Formula & Space group & Functional & Density [g/cm³] \\
\hline
La-Pd-In compound La$_2$PdIn$_3$ & Pmm2 & r2SCAN & 7.46 \\